DFT results

decomposition of *CNC(CH2)NC to *CH2CNC and *CN on CH-modified Ru(0001) (CH coverage 7.9 nm⁻²), slab cell with a surface area of 1.02 nm² by harmonic transition-state theory on r²SCAN+rVV10//rev-vdW-DF2 (remark: the same calculation in rev-vdW-DF2 missed its lab check on clean surfaces' barriers; the layer rearranges into a lower form than its reference; the layer has a lower arrangement that the search missed; counts from the reactant's rearranged layer) -> log10 of the forward rate constant in s⁻¹ (200 °C) 0.5, log10 of the forward rate constant in s⁻¹ (300 °C) 2.8, log10 of the forward rate constant in s⁻¹ (400 °C) 4.4, log10 of the backward rate constant in s⁻¹ (300 °C, per site at unit coverages) 2.5
gaseous CF3CO⁻, singlet, anion of: trifluoroacetyl radical by ωB97X-D3(BJ) -> Hirshfeld charge on each F atom -0.14 e, least positive Hirshfeld charge on one C atom -0.30 e, most positive Hirshfeld charge on one C atom 0.10 e, Hirshfeld charge on the O atom -0.38 e
non-crystalline In-Ga oxide of metal composition In:Ga = 1:1, O atom (bonded to 3 In and 1 Ga; 2.73 Å from the defect) at an O vacancy (charge +2; the missing O was bonded to 3 In and 1 Ga; nearest metals Ga at 2.0 Å, In at 2.3 Å, In at 2.5 Å, In at 2.7 Å and In at 3.3 Å) by HSE06 on r²SCAN geometries (remark: such values missed their lab check; a learned potential made the glass) -> quadrupole coupling C_Q of ¹⁷O -1.25 MHz
reaction Ir(EtCp)(chd)* → Ir(chd)* + (EtCp)* on Ir(211), chd: 1,3-cyclohexadiene by RPBE//rev-vdW-DF2 -> activation barrier from the adsorbed reactant 0.08 eV, energy of the transition state relative to the gas-phase reactant -1.83 eV
amorphous InGaZnO4 with 6.9 OH per nm², O atom (bonded to C, and to Ga of the surface) of intact adsorbed CO2, coverage 0.86 per nm² by r²SCAN+rVV10 (remark: one small patch, and a learned potential made the glass; the surface is metastable, as it has a lower form; at best metastable, as a reacted form is lower; a bond of the surface opens) -> bond length O-C 1.30 Å, bond length O-Ga (to the surface) 1.88 Å, height above the adsorbate-free surface's top heavy atom 0.5 Å
α-cristobalite SiO2(101) with 4.9 single silanols per nm², etch step (*O)2Si(OH)2 + HF(g) → (*O)SiF(OH)2 + *OH (HF breaking the Si-O back bond; once the site has reacted with 1 H2O), 1.63 nm² cell by transition-state theory on rev-vdW-DF2//r²SCAN+rVV10 (remark: r2SCAN+rVV10 missed its lab check on barriers) -> log10 of the rate of crossing the barrier in s⁻¹ (from the gas at 1 Torr, per free site, 25 °C) -10.1, log10 of the rate of crossing the barrier in s⁻¹ (from the gas at 1 Torr, per free site, 250 °C) -5.1, log10 of the rate of crossing the barrier in s⁻¹ (from the gas at 1 Torr, per free site, 600 °C) -2.4, log10 of the rate constant of crossing the barrier in s⁻¹ (from the adsorbed state, 25 °C) -10.0, log10 of the rate constant of crossing the barrier in s⁻¹ (from the adsorbed state, 250 °C) -0.7, log10 of the rate constant of crossing the barrier in s⁻¹ (from the adsorbed state, 600 °C) 4.2
atomic Mo adsorbed on Mo(321) precovered with 7.2 Cl per nm², 1.11 nm² cell by optB88-vdW//rev-vdW-DF2 (remark: the same calculation in rev-vdW-DF2 missed its lab check on clean surfaces) -> formation energy (against Mo(s)) 0.53 eV, change in adsorption energy from the clean surface (positive if weaker) 0.03 eV
unsupported 6-cation-layer Hf0.5Zr0.5O2 (001) slab cleaved from the monoclinic P21/c phase, hafnium and zirconium occupying alternate planes, 1 H2O added to each face of the 27 Å² cell by r²SCAN+rVV10 (remark: not checked against measurements; sensitive to the arrangement of H) -> magnitude of the difference between its faces' vacuum levels 0.10 eV, change in ionisation energy from the bare film (from the bulk band edge, mean of both faces) -0.60 eV
interstitial O in amorphous Ga-Zn oxide (Ga:Zn = 1:5), at a site where it rests at charge 0 as a peroxide ion, with O bonded to Zn at 1.93 Å, Zn at 1.95 Å, and O bonded to Zn at 1.95 Å, Ga at 1.98 Å by HSE06 (relaxed in HSE06) (remark: a learned potential made the glass; not checked against measurements, and a related check on crystals missed; one site in one model) -> effective correlation energy U -0.96 eV
Si(100)-(2×1):H with H–Si–Si–H dimers, F atom (bonded to Si of the surface; one of 2 alike) of reacted NF3 (split into FN (on Si) and 2 × F (on Si)), θ = 0.85 nm⁻² by PBEsol ΔSCF on r²SCAN+rVV10 geometries (remark: not checked against measurements; other products may be lower) -> core-level F 1s binding-energy shift (relative to F bonded to N in gaseous NF3) -3.90 eV
gas-phase dissociative ionization e⁻ + MoCpCl(CO)2 → MoCp(CO)2 + Cl⁺ + 2 e⁻ by ωB97M-V//ωB97X-D3(BJ) (remark: not checked against measurements; a ground state's spin is unsure) -> thermochemical threshold energy at 0 K 16.94 eV
alpha-elemental tantalum, Ru-vacancy complex, in the most stable geometry along its diffusion pathway by RPBE (remark: the same calculation in PBEsol missed its lab check) -> relaxation volume -13.8 Å³